Simulation summary

Formula; Space group; System; Theory; Remark; Result
In₂GaPSb₂; P3m1, no. 156; neutral P-on-In antisite (next to 3 P and 1 Sb), 24-atom cell, from the pure elements; DFT (LDA); doubtful: it includes the strain energy of another functional's geometry; E_form 2.19 eV
HfZrNbN₃; P6̄m2, no. 187; -; DFT-PBEsol; -; DOS within ~0.4 eV of EF 0.254 states/eV per atom
MnAl2Ga; P42/mnm; -; MACE-MPA-0 (machine-learned potential); -; bulk modulus K 96 GPa
Hf₄SnGe; P4/mcc, no. 124; (101) slab, 4.2 Å film; DFT (LDA); doubtful: it includes the strain energy of another functional's geometry; E_surf 2.06 J m⁻²
Fe3C-type Pt₃Si; -; (100) slab, 11.0 Å film; DFT-PBEsol; -; E_surf 1.96 J m⁻²
LaCuGa; P-62m; (10-10) surface, 18.2 Å film; hybrid DFT (HSE06); -; calculated energy gap 0.00 eV
Co₃Cu₂; Cm, no. 8; neutral N interstitial, 30-atom cell, Cu-rich; DFT-PBEsol; -; E_form -0.04 eV
Pd₂P; Cmc2₁, no. 36; (110) slab, 7.9 Å film; BEEF-vdW; -; calculated energy gap 0.00 eV
Ti₂Nb₃N₅; C2/m, no. 12; (001) slab, 19.4 Å film; DFT-PBEsol; -; E_surf 2.01 J m⁻²
Ti₄In₉Hg; Pm, no. 6; far pair; DFT (r2SCAN); doubtful: the average over energy may be far from the value at the Fermi level itself, and can even change the other way; DOS within ~0.4 eV of EF 0.674 states/eV per atom
TaRuCu2; I4/mmm; Co substituting for Ru, 1 in 9; r2SCAN+rVV10; -; energy of substitution 0.70 eV
TiCu2Ag6; Immm; -; hybrid DFT (HSE06); doubtful: it includes the strain energy of another functional's geometry; enthalpy of formation 0.11 eV/atom
SrAu4CuGa2; R-3m; -; DFT (r2SCAN); -; volume 19.6 Å³ per atom
MnAu₂Al; P4/mmm, no. 123; Ni replacing Mn, 1 in 8; DFT (r2SCAN); not the ground state; "DOS within ~0.4 eV of EF 0.384 states/eV per atom; spin polarisation near the Fermi level -19.97 %; total magnetic moment per cell 29.1 μB; maximum atom-resolved spin moment 4.232 μB"
TaSi2; P3112; V substituting for Si, 1 in 18; vdW-DF-cx; doubtful: it includes the strain energy of another functional's geometry; energy of substitution 1.43 eV
MnGa₂S₃Te; P1, no. 1; Ti replacing Ga (site 1 of 2), 1 in 10; DFT (r2SCAN); -; energy of substitution -0.87 eV